Computed values

unsupported 8-cation-layer (011) slab cleaved from ferroelectric o-ZrO2 (Pca21), bulk polarization along c, 1×2 supercell, F⁻ bound to the positive termination and F in place of O on the negative one, 3 of each per 76 Å² cell by PBEsol on r2SCAN+rVV10 geometries (remark: not checked against measurements; includes the effect of the field from its faces' net charge; it may have no barrier to the lower form; only metastable) → slab excess energy over the bulk crystal and isolated HF and H2O at 0 K, divided by the combined area of both faces 0.620 J/m², formation energy relative to bulk monoclinic P21/c and gas-phase HF and H2O at 0 K 235.2 meV per cation
unsupported 8-cation-layer (011) slab cleaved from ferroelectric o-HfO2 (Pca21), [001] polar axis, adsorbate-free, equilibrium in-plane lattice, areas and face polarity taken before relaxation by PBEsol on r2SCAN+rVV10 geometries (remark: not checked against measurements; the film left that phase as it relaxed, and what it became depends on the search) → surface excess energy per unit area relative to the parent crystal, averaged over both sides 1.003 J/m², energy above the bulk monoclinic (P21/c) polymorph 350.5 meV per cation, vacuum-level shift on going from the negatively to the positively polarised face 0.00 eV